Computed values

β-Si3N4(0001) with a mixed termination of 6.0 OH nm⁻² and 6.0 NH nm⁻², etch step (*N)2(*NH)SiF + HF(g) → (*N)2SiF2···*NH2 (HF adding across the Si-N back bond (to *NH)), lateral cell size: 1.50 nm² | rev-vdW-DF2//r2SCAN+rVV10 (remark: not checked against measurements; the surface is metastable, as it has a lower form) | adsorption energy before reaction (negative if bound) -0.38 eV | reaction energy (from the separated reactants to the product) 0.31 eV
gaseous PH2(vinyl), name: vinylphosphine | ωB97X-D3(BJ) | Hirshfeld charge on the P atom 0.06 e | Hirshfeld charge on each lone H on the central P -0.01 e | Hirshfeld charge on the vinyl ligand -0.05 e
layered hexagonal (held flat) AlN with Cr on 41.7% of the cation sites, stress-free, one quasi-random Al28Cr20N48 cell | LDA (remark: not checked against measurements; an electronic state is unsure) | lattice constant a 3.304 Å | lattice constant c 4.035 Å
the gas-phase dissociation CrOF → CrF + O | r2SCAN-D4//ωB97X-D3(BJ) (remark: not checked against measurements) | bond dissociation energy at 0 K 5.38 eV
otherwise H-covered Si(001)-2×1, reaction SbH3(g) → SbH2* + H* (dissociative adsorption; SbH2 goes to the Ge atom and H to the Si atom) at the two atoms of one dimer (bare Si and bare Ge), 2.36 nm² cell | transition-state theory on ωB97M-V//r2SCAN+rVV10 with a CCSD(T) cluster correction (remark: r2SCAN+rVV10 missed its lab check on barriers) | log10 of the rate constant of crossing the barrier in s⁻¹ (from the adsorbed state, 800 °C) 10.0 | log10 of the rate constant of crossing the barrier in s⁻¹ (from the adsorbed state, 1000 °C) 10.3
Ir(CH2CHCH2)(CO)3 adsorbed on Ir(211) | RPBE//rev-vdW-DF2 (remark: the same calculation in rev-vdW-DF2 missed its lab check on binding energies; some starts fell apart, so it may be short-lived) | harmonic free energy of adsorption at 10 Pa (200 °C) -0.18 eV | harmonic free energy of adsorption at 10 Pa (300 °C) 0.14 eV | harmonic free energy of adsorption at 10 Pa (400 °C) 0.47 eV
a-InGaZnO4 at a low density of 5.53 g/cm³, Zn atom (bonded to 4 O; 2.44 Å from the defect) at interstitial H (charge +1; as a hydroxyl; nearest metals Zn at 2.4 Å, Zn at 2.5 Å, Zn at 2.7 Å, In at 3.1 Å and Ga at 3.4 Å) | r2SCAN (remark: not checked against measurements; a learned potential made the glass; includes a lasting rearrangement of the glass; without the cell's charged background, about 0.2 eV higher per unit of positive charge; with the core hole its sign may differ) | initial-state Zn 1s binding-energy shift (relative to its element's mean in the defect-free film) 0.08 eV | initial-state Zn 1s binding-energy shift (relative to the same atom without the defect) 0.09 eV
α-quartz SiO2 (P3221, trigonal), As–F defect pair (As_Si–F_i), charge -1, spin 1/2, about C1 symmetry, nucleus: As with 4 O at 1.77 to 1.86 Å and 1 F at 1.84 Å, part of the defect and with the most spin | DD-PBE0 on HSE06 geometries (remark: this charge is never the stable one) | quadrupole coupling eQVzz/h of ⁷⁵As -86.1 MHz | net spin on the atom (in its Voronoi cell) 0.444 electrons